{"formula": "Li2HgBr4", "sg": "I-4", "xc": "HSE06", "shear modulus (VRH average) [GPa]": 5.36, "VRH-averaged elastic modulus E [GPa]": 13.91, "C11 [GPa]": 15.22, "C12 [GPa]": 10.31, "C13 [GPa]": 8.98, "C33 [GPa]": 15.68}
{"formula": "In3As2P", "sg": "Cmc21, no. 36", "xc": "PBEsol", "shear modulus (VRH average) [GPa]": 27.27, "VRH-averaged elastic modulus E [GPa]": 70.76, "maximum phonon frequency at Γ (simulation cell) [cm-1]": 314.4, "mixing energy relative to InP and InAs in the P63mc structure [meV per atom]": 2.186, "ν_VRH": 0.297, "empirically predicted hardness HV [GPa]": 4.118}
{"formula": "IrPtTe6", "sg": "R-3, no. 148", "xc": "PET-OMat-S (machine-learned potential)", "shear modulus (VRH average) [GPa]": 33.10, "VRH-averaged elastic modulus E [GPa]": 85.44, "C11 [GPa]": 120.1, "C12 [GPa]": 42.29, "C13 [GPa]": 47.07, "C33 [GPa]": 100.1}
{"formula": "CaMgC3", "sg": "Pmn21, no. 31", "xc": "HSE06", "shear modulus (VRH average) [GPa]": 29.85, "VRH-averaged elastic modulus E [GPa]": 79.06, "ν_VRH": 0.325, "longitudinal sound speed in the polycrystalline material [km s⁻¹]": 7.094, "S-wave velocity of the polycrystalline material [km s⁻¹]": 3.616, "Debye temperature from elastic constants [K]": 493.4}
{"formula": "HfSn2S4Se2", "sg": "C2/m, no. 12", "xc": "PET-OMat-S+D3(BJ) (machine-learned potential)", "shear modulus (VRH average) [GPa]": 21.47, "VRH-averaged elastic modulus E [GPa]": 54.13, "ν_VRH": 0.261}
{"formula": "Pd2Cu5", "sg": "C2/m, no. 12", "xc": "PET-OMat-S (machine-learned potential)", "shear modulus (VRH average) [GPa]": 48.98, "VRH-averaged elastic modulus E [GPa]": 132.8, "maximum phonon frequency at Γ (simulation cell) [cm-1]": 221.7, "ν_VRH": 0.355, "longitudinal sound speed in the polycrystalline material [km s⁻¹]": 4.729, "S-wave velocity of the polycrystalline material [km s⁻¹]": 2.240}
{"formula": "FeIr2Ni", "sg": "I-4m2, no. 119", "xc": "SevenNet-l3i5 (machine-learned potential)", "shear modulus (VRH average) [GPa]": 82.46, "VRH-averaged elastic modulus E [GPa]": 226.9, "C11 [GPa]": 326.1, "C12 [GPa]": 290.3, "C13 [GPa]": 260.5, "C33 [GPa]": 507.1}
{"formula": "SrCaSe4", "sg": "P4/nbm, no. 125", "xc": "r2SCAN", "shear modulus (VRH average) [GPa]": 28.81, "VRH-averaged elastic modulus E [GPa]": 71.97, "C11 [GPa]": 80.49, "C12 [GPa]": 53.82, "C13 [GPa]": 20.56, "C33 [GPa]": 83.38}
{"formula": "TaNb3Ni8Cu4", "sg": "Fmm2, no. 42", "xc": "PET-OMat-S (machine-learned potential)", "shear modulus (VRH average) [GPa]": 68.64, "VRH-averaged elastic modulus E [GPa]": 184.3, "maximum phonon frequency at Γ (simulation cell) [cm-1]": 259.4, "mixing energy relative to NbNi2Cu and TaNi2Cu in the Pmmn structure [meV per atom]": 0.057, "ν_VRH": 0.343, "longitudinal sound speed in the polycrystalline material [km s⁻¹]": 5.444}
{"formula": "In2AsSb", "sg": "Pmc21", "xc": "r2SCAN", "shear modulus (VRH average) [GPa]": 24.76, "VRH-averaged elastic modulus E [GPa]": 63.68, "ν_VRH": 0.286, "empirically predicted hardness HV [GPa]": 3.739, "longitudinal sound speed in the polycrystalline material [km s⁻¹]": 3.849, "S-wave velocity of the polycrystalline material [km s⁻¹]": 2.108}
{"formula": "Al2Ga3NP4", "sg": "C2, no. 5", "xc": "MACE-MPA-0+D3(BJ) (machine-learned potential)", "shear modulus (VRH average) [GPa]": 45.65, "VRH-averaged elastic modulus E [GPa]": 118.8, "maximum phonon frequency at Γ (simulation cell) [cm-1]": 554.1, "mixing energy relative to Al5NP4 and Ga5NP4 in the I-4 structure [meV per atom]": -16.71, "ν_VRH": 0.301, "empirically predicted hardness HV [GPa]": 6.893}
{"formula": "Fe2Si3Ge5As3P5", "sg": "P1, no. 1", "xc": "PET-OMat-S (machine-learned potential)", "shear modulus (VRH average) [GPa]": 67.54, "VRH-averaged elastic modulus E [GPa]": 161.6, "maximum phonon frequency at Γ (simulation cell) [cm-1]": 430.4, "mixing energy relative to Fe2Si8As3P5 and Fe2Ge8As3P5 in the P1 structure [meV per atom]": 13.43, "ν_VRH": 0.196, "longitudinal sound speed in the polycrystalline material [km s⁻¹]": 6.072}
{"formula": "Be4Sn4P4Bi3Sb", "sg": "P1, no. 1", "xc": "MACE-MPA-0 (machine-learned potential)", "shear modulus (VRH average) [GPa]": 22.25, "VRH-averaged elastic modulus E [GPa]": 58.54, "maximum phonon frequency at Γ (simulation cell) [cm-1]": 563.1, "mixing energy relative to BeSnPBi and BeSnPSb in the Cc structure [meV per atom]": 1.275, "ν_VRH": 0.316, "longitudinal sound speed in the polycrystalline material [km s⁻¹]": 3.760}
{"formula": "VCr3Rh20", "sg": "Fmm2, no. 42", "xc": "SevenNet-0 (machine-learned potential)", "shear modulus (VRH average) [GPa]": 51.29, "VRH-averaged elastic modulus E [GPa]": 143.7, "maximum phonon frequency at Γ (simulation cell) [cm-1]": 224.6, "mixing energy relative to CrRh5 and VRh5 in the P-62m structure [meV per atom]": 3.286, "ν_VRH": 0.401, "longitudinal sound speed in the polycrystalline material [km s⁻¹]": 5.259}
{"formula": "Al5NP3As", "sg": "Imm2, no. 44", "xc": "PET-OMat-S (machine-learned potential)", "shear modulus (VRH average) [GPa]": 49.24, "VRH-averaged elastic modulus E [GPa]": 124.8, "ν_VRH": 0.268, "empirically predicted hardness HV [GPa]": 7.436, "longitudinal sound speed in the polycrystalline material [km s⁻¹]": 7.437, "S-wave velocity of the polycrystalline material [km s⁻¹]": 4.190}
{"formula": "Pt5Cu", "sg": "Cmmm, no. 65", "xc": "PET-OMat-S (machine-learned potential)", "shear modulus (VRH average) [GPa]": 65.78, "VRH-averaged elastic modulus E [GPa]": 179.9, "ν_VRH": 0.368, "longitudinal sound speed in the polycrystalline material [km s⁻¹]": 4.051, "S-wave velocity of the polycrystalline material [km s⁻¹]": 1.854, "Debye temperature from elastic constants [K]": 252.1}
{"formula": "Ni6Pd2Sn3Sb", "sg": "Pmm2, no. 25", "xc": "PET-OMat-S (machine-learned potential)", "shear modulus (VRH average) [GPa]": 39.10, "VRH-averaged elastic modulus E [GPa]": 106.1, "maximum phonon frequency at Γ (simulation cell) [cm-1]": 277.0, "ν_VRH": 0.357, "longitudinal sound speed in the polycrystalline material [km s⁻¹]": 4.484, "S-wave velocity of the polycrystalline material [km s⁻¹]": 2.113}
{"formula": "Mg3CdSeTe3", "sg": "Amm2, no. 38", "xc": "PET-OMAD-S+D3(BJ) (machine-learned potential)", "shear modulus (VRH average) [GPa]": 9.72, "VRH-averaged elastic modulus E [GPa]": 27.07, "maximum phonon frequency at Γ (simulation cell) [cm-1]": 291.0, "mixing energy relative to Cd4SeTe3 and Mg4SeTe3 in the Amm2 structure [meV per atom]": 13.57, "ν_VRH": 0.392, "longitudinal sound speed in the polycrystalline material [km s⁻¹]": 3.534}
{"formula": "Ti2NbIn", "sg": "Fm-3m, no. 225", "xc": "PET-OMAD-S (machine-learned potential)", "shear modulus (VRH average) [GPa]": 25.99, "VRH-averaged elastic modulus E [GPa]": 72.91, "C11 [GPa]": 141.5, "C12 [GPa]": 116.0, "C44 [GPa]": 41.72, "ν_VRH": 0.402}
{"formula": "Ba3Mg3Cu2Au", "sg": "P-6", "xc": "PET-OMAD-S (machine-learned potential)", "shear modulus (VRH average) [GPa]": 8.48, "VRH-averaged elastic modulus E [GPa]": 23.21, "maximum phonon frequency at Γ (simulation cell) [cm-1]": 202.4, "mixing energy relative to BaMgAu and BaMgCu in the P-62m structure [meV per atom]": 4.256, "ν_VRH": 0.369, "longitudinal sound speed in the polycrystalline material [km s⁻¹]": 2.744}
{"formula": "Mg2La3Cd", "sg": "Amm2, no. 38", "xc": "PET-OMat-S (machine-learned potential)", "shear modulus (VRH average) [GPa]": 13.54, "VRH-averaged elastic modulus E [GPa]": 35.48, "maximum phonon frequency at Γ (simulation cell) [cm-1]": 201.9, "ν_VRH": 0.310, "longitudinal sound speed in the polycrystalline material [km s⁻¹]": 3.019, "S-wave velocity of the polycrystalline material [km s⁻¹]": 1.583}
{"formula": "SrYAu2Zn2", "sg": "P-3m1, no. 164", "xc": "PET-OMAD-S (machine-learned potential)", "shear modulus (VRH average) [GPa]": 21.46, "VRH-averaged elastic modulus E [GPa]": 57.54, "C11 [GPa]": 114.6, "C12 [GPa]": 63.93, "C13 [GPa]": 38.49, "C33 [GPa]": 65.48}
{"formula": "TiRhP", "sg": "F-43m, no. 216", "xc": "PET-OMAD-S (machine-learned potential)", "shear modulus (VRH average) [GPa]": 65.02, "VRH-averaged elastic modulus E [GPa]": 175.1, "C11 [GPa]": 244.8, "C12 [GPa]": 162.1, "C44 [GPa]": 88.06, "ν_VRH": 0.346}
{"formula": "Nb3V8Ru", "sg": "R3m, no. 160", "xc": "PET-MAD-S 1.6 (machine-learned potential)", "shear modulus (VRH average) [GPa]": 51.72, "VRH-averaged elastic modulus E [GPa]": 139.8, "C11 [GPa]": 224.7, "C12 [GPa]": 118.2, "C13 [GPa]": 126.5, "C33 [GPa]": 218.2}
{"formula": "Zn2Si2AsP3", "sg": "C2", "xc": "PET-OMAD-S (machine-learned potential)", "shear modulus (VRH average) [GPa]": 49.97, "VRH-averaged elastic modulus E [GPa]": 125.3, "mixing energy relative to ZnSiP2 and ZnSiAs2 in the I-42d structure [meV per atom]": 3.952, "ν_VRH": 0.254, "longitudinal sound speed in the polycrystalline material [km s⁻¹]": 6.306, "S-wave velocity of the polycrystalline material [km s⁻¹]": 3.621}
{"formula": "Fe2GeO5", "sg": "Cmcm", "xc": "rigid-ion Morse (force field)", "shear modulus (VRH average) [GPa]": 90.45, "VRH-averaged elastic modulus E [GPa]": 236.2, "ν_VRH": 0.306, "longitudinal sound speed in the polycrystalline material [km s⁻¹]": 7.896, "S-wave velocity of the polycrystalline material [km s⁻¹]": 4.177, "Debye temperature from elastic constants [K]": 633.1}
{"formula": "Mg2ZnN2", "sg": "C2/m, no. 12", "xc": "PBEsol", "shear modulus (VRH average) [GPa]": 42.00, "VRH-averaged elastic modulus E [GPa]": 109.5, "ν_VRH": 0.303, "longitudinal sound speed in the polycrystalline material [km s⁻¹]": 6.449, "S-wave velocity of the polycrystalline material [km s⁻¹]": 3.427}
{"formula": "YPt4Ge", "sg": "Pmma, no. 51", "xc": "PET-OMAD-S (machine-learned potential)", "shear modulus (VRH average) [GPa]": 49.09, "VRH-averaged elastic modulus E [GPa]": 134.9, "ν_VRH": 0.374, "longitudinal sound speed in the polycrystalline material [km s⁻¹]": 3.978, "S-wave velocity of the polycrystalline material [km s⁻¹]": 1.787, "Debye temperature from elastic constants [K]": 233.6}
{"formula": "PdPtNi2Si2", "sg": "P21/m, no. 11", "xc": "MACE-MPA-0 (machine-learned potential)", "shear modulus (VRH average) [GPa]": 46.82, "VRH-averaged elastic modulus E [GPa]": 129.4, "maximum phonon frequency at Γ (simulation cell) [cm-1]": 425.3, "ν_VRH": 0.382, "longitudinal sound speed in the polycrystalline material [km s⁻¹]": 4.888, "S-wave velocity of the polycrystalline material [km s⁻¹]": 2.138}
{"formula": "Sc4GeN3", "sg": "P63/mmc", "xc": "PET-OMat-S (machine-learned potential)", "shear modulus (VRH average) [GPa]": 106.6, "VRH-averaged elastic modulus E [GPa]": 256.5, "C11 [GPa]": 297.2, "C12 [GPa]": 83.60, "C13 [GPa]": 62.50, "C33 [GPa]": 288.1}
{"formula": "BaSrCa4P2Sb2", "sg": "I4mm, no. 107", "xc": "SevenNet-l3i5 (machine-learned potential)", "shear modulus (VRH average) [GPa]": 9.68, "VRH-averaged elastic modulus E [GPa]": 25.60, "maximum phonon frequency at Γ (simulation cell) [cm-1]": 332.6, "mixing energy relative to BaCa2PSb and SrCa2PSb in the P4mm structure [meV per atom]": -1.207, "ν_VRH": 0.323, "longitudinal sound speed in the polycrystalline material [km s⁻¹]": 3.494}
{"formula": "Ba2Lu2CuAgS6", "sg": "Amm2, no. 38", "xc": "PET-MAD-S 1.6+D3(BJ) (machine-learned potential)", "shear modulus (VRH average) [GPa]": 34.21, "VRH-averaged elastic modulus E [GPa]": 86.58, "maximum phonon frequency at Γ (simulation cell) [cm-1]": 320.3, "ν_VRH": 0.265, "longitudinal sound speed in the polycrystalline material [km s⁻¹]": 4.201, "S-wave velocity of the polycrystalline material [km s⁻¹]": 2.374}